Hf2FeCu (P4/mmm, no. 123), (110) surface, 4.4 Å film by GGA-PBEsol -> avg. NN distance r_NN 2.497 Å, slab thickness d between the centres of the outermost atoms 2.227 Å, shortest nearest-neighbor distance 2.458 Å
Zr2Ti3Ni2 (C2/m, no. 12), (010) surface, 9.7 Å film by r²SCAN -> avg. NN distance r_NN 2.481 Å, slab thickness d between the centres of the outermost atoms 8.289 Å, shortest nearest-neighbor distance 2.294 Å
LuFe4Ge2, thin (100)-oriented layer, about 10 Å thick, with Sn for the outermost Ge by GGA-PBEsol -> avg. NN distance r_NN 2.386 Å, distance between the outermost atomic planes 10.97 Å, shortest interatomic distance between a substituted site and the remainder of the film 2.539 Å
Cu2Al3 (P-3m1, no. 164), (11-20) surface, 8.2 Å film by r²SCAN -> avg. NN distance r_NN 2.471 Å, slab thickness d between the centres of the outermost atoms 6.518 Å, shortest nearest-neighbor distance 2.450 Å
V9Mo (C2/m, no. 12), (110) surface, 8.0 Å film by r²SCAN -> avg. NN distance r_NN 2.452 Å, slab thickness d between the centres of the outermost atoms 6.830 Å, shortest nearest-neighbor distance 2.353 Å
NbPt3, thin (100)-oriented layer, about 9 Å thick, with Ni for the outermost Pt by GGA-PBEsol -> avg. NN distance r_NN 2.537 Å, distance between the outermost atomic planes 6.405 Å, shortest interatomic distance between a substituted site and the remainder of the film 2.477 Å
WCr (Imma, no. 74), (001) surface, 8.5 Å film by r²SCAN -> avg. NN distance r_NN 2.538 Å, slab thickness d between the centres of the outermost atoms 6.316 Å, shortest nearest-neighbor distance 2.486 Å
InBi2Te4 (R-3m, no. 166), 2D sheet, 2 layers by r²SCAN+D3(BJ) -> avg. NN distance r_NN 3.070 Å, distance between the outermost atomic planes 25.23 Å, average interlayer spacing 14.03 Å
wurtzite MgS (P63mc), (11-20) surface, 10.1 Å film by HSE -> avg. NN distance r_NN 2.397 Å, slab thickness d between the centres of the outermost atoms 8.230 Å, shortest nearest-neighbor distance 2.353 Å
La3GeS2 (P-3m1, no. 164), (11-20) surface, 6.4 Å film by r²SCAN -> avg. NN distance r_NN 2.929 Å, slab thickness d between the centres of the outermost atoms 4.569 Å, shortest nearest-neighbor distance 2.863 Å
MgZr3N4 (I4/mmm, no. 139), (100) surface, 11.3 Å film by r²SCAN -> avg. NN distance r_NN 2.205 Å, slab thickness d between the centres of the outermost atoms 9.094 Å, shortest nearest-neighbor distance 2.098 Å
PtSTe (P21/m, no. 11), (010) surface, 13.6 Å film by GGA-PBEsol -> avg. NN distance r_NN 2.432 Å, slab thickness d between the centres of the outermost atoms 11.59 Å, shortest nearest-neighbor distance 2.275 Å